Simulation summary

With r²SCAN+rVV10, we obtain for Rb₃Ca₂CuCl₉ in C2/m, no. 12 a computed minimum direct energy gap of 0.72 eV.

With r²SCAN+U, we obtain for CdV₂O(PO₄)₂ in Pnma, no. 62 a saturation magnetic polarisation Js of 0.28 T.

Calculations on La₂InTe in Pmmm, no. 47 with r²SCAN+rVV10 yield a free-carrier plasma energy without interband screening of 3.07 eV, a lowest principal unscreened plasma frequency of 2.58 eV, a lowest bulk plasmon energy of 5.34 eV, a percentage of solar radiation absorbed by an opaque slab of 54 %, a visible light transmission (VLT) through a 10 nm film of 47 % and a hyperbolic bandwidth of 0.00 eV.

With r²SCAN+U, we obtain for FeP2O7 in P-1 a highest spin moment in any atom-centred sphere of 4.03 μ_B.

Calculations on Rh₂PdIn₃ in P4/mmm, no. 123 with r2SCAN meta-GGA yield a real part ε1 of the complex permittivity for 633 nm light of -2.2 and an imaginary part of the dielectric function at 633 nm of 11.

Calculations on Ce₆SbS₁₂ in R3̄, no. 148 with r²SCAN+rVV10 yield a net spin moment of 0.00 Bohr magnetons per atom.

With r2SCAN meta-GGA, we obtain for Ba₃Mg₂In₉ in Immm, no. 71 a ΔHf of -0.49 eV per atom.

With r²SCAN+rVV10, we obtain for Bi₂AlTe₂BrCl₄ in C2/c, no. 15 an E_above_hull of 2 meV atom⁻¹, an energy of cohesion of 3.18 eV per atom, a density ρ of 5.13 g/cm3 and a formation energy with SOC of -1.077 eV per atom.